Calculations on a slab model of the cubic ZrO2 (111) surface (Fm-3m, free-standing, 5 cation layers) (double-sided H2O adsorption, 2 per side per 45 Å² cell) with r²SCAN+rVV10 (remark: not checked against measurements; the film left that phase as it relaxed, and what it became depends on the search) yield an excess energy per surface area (mean of both faces, relative to the crystal and free H2O at 0 K) of 0.112 J/m² and an energy relative to the bulk monoclinic (P21/c) phase and free H2O at 0 K of 169.3 meV per cation.